Computed values

TlNbO3 in Fd-3m; r2SCAN; electron density-of-states effective mass: 0.33 m_e; smallest principal value of the conduction-band effective mass tensor: 0.33 m_e; electron effective mass in the heaviest direction: 0.33 m_e; energy separation to the next conduction band at the CBM: 2.54 eV; valence-band DOS effective mass: 4.47 m_e; smallest principal effective mass of holes: 1.07 m_e
Cu₃ZrSe₄ in P4̄3m, no. 215; anisotropic Eliashberg theory in PBEsol; superconducting critical temperature Tc (anisotropic Migdal–Eliashberg): 0.1 K
half-Heusler LiAlSi; a calculation of effective masses (r²SCAN on HSE06's structure, without spin-orbit coupling); average effective mass of holes: 0.25 m_e; electron density-of-states effective mass: 0.65 m_e; smallest principal value of the conduction-band effective mass tensor: 0.27 m_e; electron effective mass in the heaviest direction: 0.27 m_e; energy separation to the next conduction band at the CBM: 0.87 eV; valence-band DOS effective mass: 1.11 m_e
NaHgP in P6₃/mmc, no. 194; r²SCAN+rVV10; ΔHf: -0.3 eV per atom